We ran r2SCAN ΔSCF on r2SCAN+rVV10 geometries on a C atom (in C4H12N2Zr; bonded to 3 H and N; one of 4 alike) of the adsorbed product of the step O-H* + O-Zr(NMe2)3* → (O)2Zr(NMe2)2* + HNMe2 (earlier: Zr(NMe2)4 binds at O-H and loses NMe2 as HNMe2) on amorphous InGaZnO4 with 6.9 OH per nm² (coverage 0.86 per nm²) (remark: its lab check passed, but had no case like this; one small patch, and a learned potential made the glass; the surface is metastable, as it has a lower form; the product may have lower forms) and found that its core-level C 1s binding energy (from the vacuum level of the adsorbate-free surface, calibrated to one measured line) is 290.08 eV.
When a C atom (in a molecule with no bond to the surface; bonded to 3 H and Pt; one of 3 alike) of intact adsorbed Pt(MeCp)Me3 on surface-hydroxylated (0001) α-Al$_{2}$O$_{3}$ (areal density of bridging OH = 15.3 nm⁻²) (coverage 0.73 × 10¹⁴ cm⁻²) is calculated with PBEsol ΔSCF on r2SCAN+rVV10 geometries (remark: its lab check passed, but had no case like this), the core-level C 1s binding energy (from the vacuum level of the adsorbate-free surface, calibrated to one measured line) is 288.68 eV.
We ran PBEsol ΔSCF on r2SCAN+rVV10 geometries on a C atom (in C4CrO4; bonded to O and Cr, and to 2 Rh of the surface) of reacted Cr(CO)6 (split into C4CrO4 (on Rh) and 2 × CO (on Rh)) on adsorbate-free Rh(111) (coverage 1.01 × 10¹⁴ cm⁻²) (remark: its lab check passed, but had no case like this; other products may be lower) and found that its core-level C 1s binding energy (from the Fermi level, calibrated to one measured line) is 285.31 eV.
When a C atom (in C6H17HfN2O; bonded to 3 H and C; one of 2 alike) of the adsorbed product of the step O-Hf(NEtMe)3* + H2O → O-Hf(NEtMe)2(OH)* + HNEtMe (earlier: Hf(NEtMe)4 binds at O-H and loses NEtMe as HNEtMe) on amorphous Ta2O5 with 4.7 OH per nm² (coverage 0.79 per nm²) is calculated with HSE06 ΔSCF on r2SCAN+rVV10 geometries (remark: its lab check passed, but had no case like this; one small patch, and a learned potential made the glass; the surface is metastable, as it has a lower form; the product may have lower forms), the core-level C 1s binding energy (from the vacuum level of the adsorbate-free surface, calibrated to one measured line) is 289.37 eV.
We ran HSE06 ΔSCF on r2SCAN+rVV10 geometries on a C atom (bonded to 2 C and 2 Co) of intact adsorbed dicobalt hexacarbonyl tert-butylacetylene on fluorinated monoclinic HfO2(-111), with 18.3 F per nm² (coverage 0.76 per nm²) (remark: its lab check passed, but had no case like this; the surface is metastable, as it has a lower form; a bond of the surface opens; less sure, as electrons probably drifted into a level that the hole pulls down) and found that its core-level C 1s binding energy (from the vacuum level of the adsorbate-free surface, calibrated to one measured line) is 290.43 eV.
We ran r2SCAN ΔSCF on r2SCAN+rVV10 geometries on a C atom (in C4H12N2Sn; bonded to 3 H and N; one of 4 alike) of the adsorbed product of the step O-H* + O-Sn(NMe2)3* → (O)2Sn(NMe2)2* + HNMe2 (earlier: Sn(NMe2)4 binds at O-H and loses NMe2 as HNMe2) on hydroxylated β-Ga2O3(010), with 5.8 terminal OH and 5.8 bridging OH per nm² (coverage 0.73 per nm²) (remark: its lab check passed, but had no case like this; the product may have lower forms) and found that its core-level C 1s binding energy (from the vacuum level of the adsorbate-free surface, calibrated to one measured line) is 289.97 eV.
We ran r2SCAN ΔSCF on r2SCAN+rVV10 geometries on a C atom (in C4H10Al; bonded to 2 H, C and Al; C-C 1.54 Å, C-Al 2.07 Å) of reacted AlEt3 (split into C4H10Al (on O) and C2H5 (on Zn)) on (0001)-oriented wurtzite-phase ZnO, surface-hydroxylated to 5.6 bridging OH groups/nm² (coverage 0.92 × 10¹⁴ cm⁻²) (remark: its lab check passed, but had no case like this; the slab has an unscreened polarization field; the slab's own field lowers the top's lines by roughly 0.2 eV against the substrate's; other products may be lower) and found that its core-level C 1s binding energy (from the vacuum level of the adsorbate-free surface, calibrated to one measured line) is 287.14 eV.
We ran HSE06 ΔSCF on r2SCAN+rVV10 geometries on a C atom (in C8H19MoN2S; bonded to 3 H and C; one of 6 alike) of the adsorbed product of the step O-Mo(NtBu)2(NMe2)* + H2S → O-Mo(NtBu)2(SH)* + HNMe2 (earlier: Mo(NtBu)2(NMe2)2 binds at O-H and loses NMe2 as HNMe2) on α-cristobalite SiO2(101) with 4.9 single silanols per nm² (coverage 0.61 per nm²) (remark: its lab check passed, but had no case like this; the product may have lower forms) and found that its core-level C 1s binding energy (from the vacuum level of the adsorbate-free surface, calibrated to one measured line) is 290.08 eV.
We ran HSE06 ΔSCF on r2SCAN+rVV10 geometries on a C atom (in CO; bonded to O, and to Si of the surface) of reacted Mo(CO)6 (split into C5MoO5 (on Ge and Si) and CO (on Si)) on (100)-oriented Si$_{0.5}$Ge$_{0.5}$ with a bare surface (tilted dimers, p(2×2) superstructure) (coverage 0.82 × 10¹⁴ cm⁻²) (remark: its lab check passed, but had no case like this; one random arrangement of the alloy; other products may be lower; less sure, as electrons probably drifted into a level that the hole pulls down) and found that its core-level C 1s binding energy (from the vacuum level of the adsorbate-free surface, calibrated to one measured line) is 292.08 eV.
We ran HSE06 ΔSCF on r2SCAN+rVV10 geometries on a C atom (in C3H7Cl2Si; bonded to 2 H, C and Si) of reacted Si(nPr)Cl3 (split into C3H7Cl2Si (on Cu and O) and Cl (on Cu)) on clean Cu$_{2}$O(111) (coverage 0.81 × 10¹⁴ cm⁻²) (remark: its lab check passed, but had no case like this; another termination may be more stable; the surface is metastable, as it has a lower form; includes a rearrangement of the slab; other products may be lower) and found that its core-level C 1s binding energy (from the vacuum level of the adsorbate-free surface, calibrated to one measured line) is 290.08 eV.
We ran HSE06 ΔSCF on r2SCAN+rVV10 geometries on a C atom (bonded to 3 H and C; one of 2 alike) of intact adsorbed Ru(EtCp)2 on hydroxylated m-ZrO$_{2}$($\bar{1}$11) slab with 4.5 bridge-bonded OH per nm² of surface (coverage 0.75 × 10¹⁴ cm⁻²) (remark: its lab check passed, but had no case like this) and found that its core-level C 1s binding energy (from the vacuum level of the adsorbate-free surface, calibrated to one measured line) is 289.90 eV.
We ran HSE06 ΔSCF on r2SCAN+rVV10 geometries on a C atom (in C3H8N; bonded to 3 H and N) of reacted Hf(NEtMe)4 (split into C9H24HfN3 (on Al and N) and C3H8N (on Al)) on bare AlN(10-10) (coverage 0.59 per nm²) (remark: its lab check passed, but had no case like this; other products may be lower) and found that its core-level C 1s binding energy (from the vacuum level of the adsorbate-free surface, calibrated to one measured line) is 290.31 eV.
When a C atom (bonded to 3 H and C; one of 2 alike) of intact adsorbed acetone on bare cubic TaN(100), distorted (coverage 0.65 per nm²) is calculated with r2SCAN ΔSCF on r2SCAN+rVV10 geometries (remark: its lab check passed, but had no case like this; the thin slab distorts; the surface is metastable, as it has a lower form; the slab is probably too thin, so it may be 0.4 eV off), the core-level C 1s binding energy (from the Fermi level, calibrated to one measured line) is 284.77 eV.
When a C atom (bonded to 3 H and C; one of 2 alike) of intact adsorbed acetone on bare anatase TiO2(101) (coverage 0.86 per nm²) is calculated with r2SCAN ΔSCF on r2SCAN+rVV10 geometries, the core-level C 1s binding energy (from the vacuum level of the adsorbate-free surface, calibrated to one measured line) is 291.10 eV.
We ran HSE06 ΔSCF on r2SCAN+rVV10 geometries on a C atom (in C5H12CuNO; bonded to 2 H, N and C) of the adsorbed product of the step Si-H* + Cu(dmap)2 → Si-Cu(dmap)* + Hdmap (dmap = 1-dimethylamino-2-propoxo) on Si(100)-(2×1) with two H atoms per dimer, one at each end (coverage 0.85 × 10¹⁴ cm⁻²) (remark: its lab check passed, but had no case like this; the product may have lower forms) and found that its core-level C 1s binding energy (from the vacuum level of the adsorbate-free surface, calibrated to one measured line) is 290.32 eV.
We ran PBEsol ΔSCF on r2SCAN+rVV10 geometries on a C atom (bonded to 3 H and N; C-N 1.49 Å; one of 2 alike) of intact adsorbed ZrCp(NMe2)3 on bare (0001) β-Si$_{3}$N$_{4}$ (coverage 0.67 × 10¹⁴ cm⁻²) (remark: its lab check passed, but had no case like this; the surface is metastable, as it has a lower form; partly dissociated, with a bond stretched by over 18%) and found that its core-level C 1s binding energy (from the vacuum level of the adsorbate-free surface, calibrated to one measured line) is 291.13 eV.
We ran PBEsol ΔSCF on r2SCAN+rVV10 geometries on a C atom (in C4F2; bonded to F and 2 C, and to Ta of the surface) of reacted hexafluorobutadiene (split into 4 × F (on Ta) and C4F2 (on Ta)) on adsorbate-free Ta(110) (coverage 0.81 × 10¹⁴ cm⁻²) (remark: its lab check passed, but had no case like this; other products may be lower) and found that its core-level C 1s binding energy (from the Fermi level, calibrated to one measured line) is 286.09 eV.
When a C atom (bonded to 3 C and Ru) of intact adsorbed Ru(EtCp)2 on adsorbate-free Cu(100) (coverage 0.99 × 10¹⁴ cm⁻²) is calculated with r2SCAN ΔSCF on r2SCAN+rVV10 geometries (remark: its lab check passed, but had no case like this; partly dissociated, with a bond stretched by over 18%), the core-level C 1s binding energy (from the Fermi level, calibrated to one measured line) is 284.92 eV.
When a C atom (in C3H9AlN; bonded to 3 H and N; one of 3 alike) of reacted AlH3(NMe3) (split into C3H11AlN (on Ir and O) and H (on Ir)) on Ir(111), with a quarter layer of O in fcc hollows (2×2) (coverage 0.98 per nm²) is calculated with r2SCAN ΔSCF on r2SCAN+rVV10 geometries (remark: its lab check passed, but had no case like this; other products may be lower; the hole is probably overscreened in this small cell), the core-level C 1s binding energy (from the Fermi level, calibrated to one measured line) is 286.95 eV.
When a C atom (bonded to N and 2 C, and to W of the surface; C-N 1.41 Å, C-C 1.42 to 1.45 Å, C-surface W 2.20 Å) of intact adsorbed benzotriazole on adsorbate-free W(110) (coverage 0.88 × 10¹⁴ cm⁻²) is calculated with r2SCAN ΔSCF on r2SCAN+rVV10 geometries (remark: its lab check passed, but had no case like this), the core-level C 1s binding energy (from the Fermi level, calibrated to one measured line) is 285.43 eV.
When a C atom (in C12H30HfN3; bonded to 3 H and C; one of 6 alike) of reacted Hf(NEt2)4 (split into C12H30HfN3 (on O) and C4H10N (on Mo)) on Mo(110)-(2×1)-O (θ = 1/2, 3-fold hollow sites) (coverage 0.55 × 10¹⁴ cm⁻²) is calculated with RPBE ΔSCF on r2SCAN+rVV10 geometries (remark: its lab check passed, but had no case like this; other products may be lower), the core-level C 1s binding energy (from the Fermi level, calibrated to one measured line) is 284.59 eV.
We ran PBEsol ΔSCF on r2SCAN+rVV10 geometries on a C atom (bonded to 3 H and C, and to Ru of the surface) of intact adsorbed Hf(MeCp)2Me(OMe) on bare Ru(0001) (coverage 0.63 per nm²) (remark: its lab check passed, but had no case like this; partly dissociated, with a bond stretched by over 18%; at best metastable, as a reacted form is lower) and found that its core-level C 1s binding energy (from the Fermi level, calibrated to one measured line) is 284.34 eV.
We ran HSE06 ΔSCF on r2SCAN+rVV10 geometries on a C atom (bonded to H, 2 C and Ru; one of 9 alike) of intact adsorbed RuCp2 on bare Ge(100), with buckled dimers (p(2×2)) (coverage 0.78 per nm²) (remark: its lab check passed, but had no case like this; partly dissociated, with a bond stretched by over 18%) and found that its core-level C 1s binding energy (from the vacuum level of the adsorbate-free surface, calibrated to one measured line) is 289.77 eV.
When a C atom (bonded to 6 Ti at 2.03 to 2.16 Å; 4.1 Å from the defect's centre; 2.0 Å into the electrode from the electrode's outer plane) at N on C's site (2.1 Å into the electrode from the electrode's outer plane) in a stack of Ti$_{3}$AlC(001)/m-HfO$_{2}$(001)/Ti$_{3}$AlC(001) stack is calculated with LAK ΔSCF on r2SCAN geometries (remark: atoms' shifts narrowly missed their lab check; one small model of the interface; the stack's own moments are left out), the core-level C 1s binding energy (from the Fermi level, calibrated to one measured line) is 282.05 eV and the core-level C 1s binding-energy shift (relative to the mean line inside the electrode without the defect) is 0.05 eV.
We ran PBEsol ΔSCF on r2SCAN+rVV10 geometries on a C atom (bonded to 2 H, O and C; one of 4 alike) of intact adsorbed Si(OEt)4 on clean NiSi(010) surface (indexed in Pnma with b as the shortest axis) (coverage 0.44 × 10¹⁴ cm⁻²) (remark: its lab check passed, but had no case like this; the thin slab distorts; the surface is metastable, as it has a lower form) and found that its core-level C 1s binding energy (from the Fermi level, calibrated to one measured line) is 287.22 eV.
When a C atom (bonded to 2 H and 2 F) of intact adsorbed CH2F2 on clean TiN(100) (coverage 0.86 × 10¹⁴ cm⁻²) is calculated with PBEsol ΔSCF on r2SCAN+rVV10 geometries (remark: its lab check passed, but had no case like this; the hole is probably overscreened in this small cell), the core-level C 1s binding energy (from the Fermi level, calibrated to one measured line) is 290.50 eV.
We ran RPBE ΔSCF on r2SCAN+rVV10 geometries on a C atom (in C2H5; bonded to 2 H and C, and to Pd of the surface; one of 2 alike) of reacted AlEt3 (split into C2H5Al (on Pd) and 2 × C2H5 (on Pd)) on adsorbate-free Pd(111) (coverage 0.95 × 10¹⁴ cm⁻²) (remark: its lab check passed, but had no case like this; other products may be lower) and found that its core-level C 1s binding energy (from the Fermi level, calibrated to one measured line) is 283.24 eV.
When a C atom (in C5H7O; bonded to 3 H and C; one of 2 alike) of reacted acetylacetone (enol) (split into C5H7O (on Ti), O (on Ti) and H (on Ti)) on bare Ti(0001) (coverage 0.84 per nm²) is calculated with r2SCAN ΔSCF on r2SCAN+rVV10 geometries (remark: its lab check passed, but had no case like this; other products may be lower), the core-level C 1s binding energy (from the Fermi level, calibrated to one measured line) is 284.81 eV.
When a C atom (in C2H6In; bonded to 3 H and In; C-In 2.18 Å) of the adsorbed product of the step O-H* + InMe3 → O-InMe2* + CH4 on hydroxylated bixbyite Y$_{2}$O$_{3}$(111) surface with 3.1 bridging OH groups per nm² (coverage 0.52 × 10¹⁴ cm⁻²) is calculated with PBEsol ΔSCF on r2SCAN+rVV10 geometries (remark: its lab check passed, but had no case like this; the product may have lower forms), the core-level C 1s binding energy (from the vacuum level of the adsorbate-free surface, calibrated to one measured line) is 288.29 eV.